First-principles data

Al3Ca3IrSi2 in P-62m was studied in DFT-r2SCAN, where its resistivity times mean free path along worst axis equals 23.3 ×10⁻¹⁶ Ω m².

Within DFT-r2SCAN, IrRhScSn in I-4m2 is found to have a resistivity times mean free path along worst axis of 67.7 ×10⁻¹⁶ Ω m².